Computed values

tetragonal AlAm₃O₅ in I4/mcm by r2SCAN meta-GGA => electronic density of states at the Fermi level N(E_F) 0.64 per eV per atom
CaIrGa in Pnma by r2SCAN meta-GGA => electronic density of states at the Fermi level N(E_F) 0.43 per eV per atom
Y4MgRh2Cu in P4/mmm by r2SCAN meta-GGA => electronic density of states at the Fermi level N(E_F) 0.59 per eV per atom
Mg5Pt2Bi2 in Cmce by r2SCAN meta-GGA => electronic density of states at the Fermi level N(E_F) 0.27 per eV per atom
Mn5Si2 in P41212 by r2SCAN meta-GGA => electronic density of states at the Fermi level N(E_F) 0.62 per eV per atom
monoclinic Mg₅Ag in Cm by r2SCAN meta-GGA => electronic density of states at the Fermi level N(E_F) 0.30 per eV per atom
rhombohedral Y₂Zn₁₅Al₂ in R3̄m by r2SCAN meta-GGA => electronic density of states at the Fermi level N(E_F) 0.17 per eV per atom
tetragonal CrMnAl₄ in P4/mmm by r2SCAN meta-GGA => electronic density of states at the Fermi level N(E_F) 0.31 per eV per atom
Au8In2Al in Immm by r2SCAN meta-GGA => electronic density of states at the Fermi level N(E_F) 0.27 per eV per atom
cubic YAgPd₆O₈ in Pm3̄ by r2SCAN meta-GGA => electronic density of states at the Fermi level N(E_F) 0.16 per eV per atom
monoclinic ordered ZrGe₀.₅Si₀.₅ in P2₁/m by r2SCAN meta-GGA => electronic density of states at the Fermi level N(E_F) 0.20 per eV per atom
monoclinic Ca₃Ag₂Zn₄ in C2/m by r2SCAN meta-GGA => electronic density of states at the Fermi level N(E_F) 0.52 per eV per atom
tetragonal TaVRu in I4mm by r2SCAN meta-GGA => electronic density of states at the Fermi level N(E_F) 0.63 per eV per atom
tetragonal Ba₅AuBi₂O in P4/mmm by r2SCAN+rVV10 => electronic density of states at the Fermi level N(E_F) 0.31 per eV per atom
orthorhombic NiPd₁₄Ag in Amm2 by r2SCAN meta-GGA => electronic density of states at the Fermi level N(E_F) 1.03 per eV per atom
monoclinic RhPt₃Ge₄ in Pm by r2SCAN meta-GGA => electronic density of states at the Fermi level N(E_F) 0.27 per eV per atom
LaRu2P2 in I4/mmm by r2SCAN meta-GGA => electronic density of states at the Fermi level N(E_F) 0.54 per eV per atom
orthorhombic TlMnUS₃ in Cmcm by r2SCAN meta-GGA => electronic density of states at the Fermi level N(E_F) 0.22 per eV per atom
Ir6Zn5Si in Immm by r2SCAN meta-GGA => electronic density of states at the Fermi level N(E_F) 0.30 per eV per atom
orthorhombic Y₂ZnB₂ in Cmmm by r2SCAN meta-GGA => electronic density of states at the Fermi level N(E_F) 0.57 per eV per atom
tetragonal Y₅Mg₄Ru in P4/mmm by r2SCAN meta-GGA => electronic density of states at the Fermi level N(E_F) 0.78 per eV per atom
monoclinic La₃Al₄Sn₂ in C2/m by r2SCAN meta-GGA => electronic density of states at the Fermi level N(E_F) 0.34 per eV per atom
monoclinic Ba₈Rh₂Pt in C2/m by r2SCAN+rVV10 => electronic density of states at the Fermi level N(E_F) 0.68 per eV per atom
orthorhombic Cr₅FeIr₆ in Immm by r2SCAN meta-GGA => electronic density of states at the Fermi level N(E_F) 0.92 per eV per atom
trigonal SrY₃Pt₈ in P3m1 by r2SCAN meta-GGA => electronic density of states at the Fermi level N(E_F) 0.57 per eV per atom
tetragonal La₂NiGa₈ in P4/mmm by r2SCAN meta-GGA => electronic density of states at the Fermi level N(E_F) 0.40 per eV per atom
monoclinic Mg₂Sb in C2/m by r2SCAN meta-GGA => electronic density of states at the Fermi level N(E_F) 0.31 per eV per atom
tetragonal BaPdZnSn₂ in I4̄m2 by r2SCAN meta-GGA => electronic density of states at the Fermi level N(E_F) 0.37 per eV per atom
trigonal Cr₆C₂N in P3̄1m by r2SCAN meta-GGA => electronic density of states at the Fermi level N(E_F) 0.54 per eV per atom
tetragonal Mg₃Cu₂ in P4/mbm by r2SCAN meta-GGA => electronic density of states at the Fermi level N(E_F) 0.26 per eV per atom
Y3AuZn in Cmcm by r2SCAN meta-GGA => electronic density of states at the Fermi level N(E_F) 0.66 per eV per atom
tetragonal CaAuAl₃ in I4mm by r2SCAN meta-GGA => electronic density of states at the Fermi level N(E_F) 0.35 per eV per atom